Computed values

At the scalar-relativistic LDA level, an isolated pair of neutral K and In atoms (lowest electronic state found, classical scattering by the repulsive part of the potential, by centre-of-mass energy) (remark: not checked against measurements) shows a σm at 100 eV of 4.45 Å², a σm at 300 eV of 2.61 Å², a σm at 1000 eV of 1.38 Å² and a σm at 3000 eV of 0.681 Å².
At the scalar-relativistic Hartree-Fock level, a neutral Rb atom interacting with a neutral In atom in vacuum (energy: CM frame, scattering: classical, potential: repulsive part, state: lowest found) (remark: not checked against measurements) shows a σm at 100 eV of 5.28 Å², a σm at 300 eV of 3.22 Å², a σm at 1000 eV of 1.80 Å² and a σm at 3000 eV of 0.939 Å².
At the scalar-relativistic LDA level, a neutral Al atom interacting with a neutral Nb atom in vacuum (energy: CM frame, scattering: classical, potential: repulsive part, state: lowest found) (remark: not checked against measurements) shows a σm at 100 eV of 3.72 Å², a σm at 300 eV of 2.16 Å², a σm at 1000 eV of 1.04 Å² and a σm at 3000 eV of 0.492 Å².
At the scalar-relativistic ωB97M-V level, a neutral P atom interacting with a neutral Ta atom in vacuum (energy: CM frame, scattering: classical, potential: repulsive part, state: lowest found) (remark: not checked against measurements) shows a σm at 100 eV of 3.99 Å², a σm at 300 eV of 2.46 Å², a σm at 1000 eV of 1.28 Å² and a σm at 3000 eV of 0.656 Å².
According to scalar-relativistic PBE0, a neutral Ne atom interacting with a neutral Cu atom in vacuum (energy: CM frame, scattering: classical, potential: repulsive part, state: lowest found) (remark: not checked against measurements) has a σm at 100 eV of 2.57 Å², a σm at 300 eV of 1.47 Å², a σm at 1000 eV of 0.696 Å² and a σm at 3000 eV of 0.322 Å².
At the scalar-relativistic PBE0 level, an isolated pair of neutral Ir and Pb atoms (lowest electronic state found, classical scattering by the repulsive part of the potential, by centre-of-mass energy) (remark: not checked against measurements) shows a σm at 100 eV of 6.03 Å², a σm at 300 eV of 4.03 Å², a σm at 1000 eV of 2.37 Å² and a σm at 3000 eV of 1.38 Å².
According to scalar-relativistic PBE0, a neutral Ar atom interacting with a neutral V atom in vacuum (energy: CM frame, scattering: classical, potential: repulsive part, state: lowest found) (remark: not checked against measurements) has a σm at 100 eV of 3.36 Å², a σm at 300 eV of 1.92 Å², a σm at 1000 eV of 0.942 Å² and a σm at 3000 eV of 0.428 Å².
According to scalar-relativistic MP2, a neutral F atom interacting with a neutral Ar atom in vacuum (energy: CM frame, scattering: classical, potential: repulsive part, state: lowest found) (remark: not checked against measurements) has a σm at 100 eV of 2.16 Å², a σm at 300 eV of 1.26 Å², a σm at 1000 eV of 0.576 Å² and a σm at 3000 eV of 0.228 Å².
At the scalar-relativistic PBE0 level, a neutral Pd atom interacting with a neutral Ta atom in vacuum (energy: CM frame, scattering: classical, potential: repulsive part, state: lowest found) (remark: not checked against measurements) shows a σm at 100 eV of 4.85 Å², a σm at 300 eV of 3.27 Å², a σm at 1000 eV of 1.95 Å² and a σm at 3000 eV of 1.11 Å².
According to scalar-relativistic ωB97M-V, a neutral Mn atom interacting with a neutral Au atom in vacuum (energy: CM frame, scattering: classical, potential: repulsive part, state: lowest found) (remark: not checked against measurements) has a σm at 100 eV of 4.43 Å², a σm at 300 eV of 2.79 Å², a σm at 1000 eV of 1.59 Å² and a σm at 3000 eV of 0.881 Å².
According to scalar-relativistic PBE0, a neutral Te atom interacting with a neutral Tl atom in vacuum (energy: CM frame, scattering: classical, potential: repulsive part, state: lowest found) (remark: not checked against measurements) has a σm at 100 eV of 5.96 Å², a σm at 300 eV of 3.96 Å², a σm at 1000 eV of 2.32 Å² and a σm at 3000 eV of 1.29 Å².
At the scalar-relativistic MP2 level, a neutral In atom interacting with a neutral Hg atom in vacuum (energy: CM frame, scattering: classical, potential: repulsive part, state: lowest found) (remark: not checked against measurements) shows a σm at 100 eV of 5.85 Å² and a σm at 300 eV of 3.86 Å².
At the scalar-relativistic r2SCAN level, a neutral B atom interacting with a neutral La atom in vacuum (energy: CM frame, scattering: classical, potential: repulsive part, state: lowest found) (remark: not checked against measurements) shows a σm at 100 eV of 2.83 Å², a σm at 300 eV of 1.57 Å², a σm at 1000 eV of 0.726 Å² and a σm at 3000 eV of 0.309 Å².
At the scalar-relativistic ωB97M-V level, an isolated pair of neutral P and La atoms (lowest electronic state found, classical scattering by the repulsive part of the potential, by centre-of-mass energy) (remark: not checked against measurements) shows a σm at 100 eV of 4.60 Å², a σm at 300 eV of 2.71 Å², a σm at 1000 eV of 1.32 Å² and a σm at 3000 eV of 0.633 Å².
At the scalar-relativistic PBE0 level, an isolated pair of neutral F and Ru atoms (lowest electronic state found, classical scattering by the repulsive part of the potential, by centre-of-mass energy) (remark: not checked against measurements) shows a σm at 100 eV of 2.71 Å², a σm at 300 eV of 1.64 Å², a σm at 1000 eV of 0.860 Å² and a σm at 3000 eV of 0.398 Å².
At the scalar-relativistic r2SCAN level, a neutral V atom interacting with a neutral Rb atom in vacuum (energy: CM frame, scattering: classical, potential: repulsive part, state: lowest found) (remark: not checked against measurements) shows a σm at 100 eV of 4.10 Å², a σm at 300 eV of 2.48 Å², a σm at 1000 eV of 1.29 Å² and a σm at 3000 eV of 0.627 Å².
At the scalar-relativistic r2SCAN level, a neutral Be atom interacting with a neutral As atom in vacuum (energy: CM frame, scattering: classical, potential: repulsive part, state: lowest found) (remark: not checked against measurements) shows a σm at 100 eV of 1.97 Å², a σm at 300 eV of 1.03 Å², a σm at 1000 eV of 0.440 Å² and a σm at 3000 eV of 0.169 Å².
At the scalar-relativistic LDA level, an isolated pair of neutral Br and Ru atoms (lowest electronic state found, classical scattering by the repulsive part of the potential, by centre-of-mass energy) (remark: not checked against measurements) shows a σm at 100 eV of 4.48 Å², a σm at 300 eV of 2.92 Å², a σm at 1000 eV of 1.60 Å² and a σm at 3000 eV of 0.841 Å².
According to scalar-relativistic ωB97M-V, a neutral B atom interacting with a neutral P atom in vacuum (energy: CM frame, scattering: classical, potential: repulsive part, state: lowest found) (remark: not checked against measurements) has a σm at 100 eV of 1.77 Å², a σm at 300 eV of 0.858 Å², a σm at 1000 eV of 0.348 Å² and a σm at 3000 eV of 0.122 Å².
At the scalar-relativistic CCSD(T) level, an isolated pair of neutral Sc and Zn atoms (lowest electronic state found, classical scattering by the repulsive part of the potential, by centre-of-mass energy) (remark: not checked against measurements) shows a σm at 100 eV of 3.49 Å², a σm at 300 eV of 2.03 Å², a σm at 1000 eV of 1.04 Å² and a σm at 3000 eV of 0.532 Å².
At the scalar-relativistic Hartree-Fock level, a neutral Zn atom interacting with a neutral Zr atom in vacuum (energy: CM frame, scattering: classical, potential: repulsive part, state: lowest found) (remark: not checked against measurements) shows a σm at 100 eV of 4.16 Å², a σm at 300 eV of 2.52 Å², a σm at 1000 eV of 1.40 Å² and a σm at 3000 eV of 0.747 Å².
At the scalar-relativistic LDA level, a neutral C atom interacting with a neutral As atom in vacuum (energy: CM frame, scattering: classical, potential: repulsive part, state: lowest found) (remark: not checked against measurements) shows a σm at 100 eV of 2.24 Å², a σm at 300 eV of 1.23 Å², a σm at 1000 eV of 0.572 Å² and a σm at 3000 eV of 0.241 Å².
According to scalar-relativistic MP2, a neutral Cr atom interacting with a neutral In atom in vacuum (energy: CM frame, scattering: classical, potential: repulsive part, state: lowest found) (remark: not checked against measurements; less sure, as one determinant describes the pair poorly) has a σm at 100 eV of 4.48 Å², a σm at 300 eV of 2.67 Å², a σm at 1000 eV of 1.42 Å² and a σm at 3000 eV of 0.751 Å².
According to scalar-relativistic CCSD(T), an isolated pair of neutral Zr and Ag atoms (lowest electronic state found, classical scattering by the repulsive part of the potential, by centre-of-mass energy) (remark: not checked against measurements) has a σm at 100 eV of 4.80 Å², a σm at 300 eV of 3.10 Å², a σm at 1000 eV of 1.79 Å² and a σm at 3000 eV of 0.956 Å².